DFT results

r²SCAN ΔSCF on r²SCAN+rVV10 geometries predicts that a surface Ga atom (bonded to H and 3 O; 1.8 Å below the adsorbate-free surface's top heavy atom) beside reacted SiH4 (split into SiH3 (on O) and H (on Ga)) on bare amorphous InGaZnO4 (coverage 0.86 per nm²) (remark: its lab check passed, but had no case like this; one small patch, and a learned potential made the glass; its calibration, in a metal, may not carry over; other products may be lower) has a core-level Ga 2p3/2 binding energy (from the vacuum level of the adsorbate-free surface, calibrated to one measured line) of 1123.03 eV.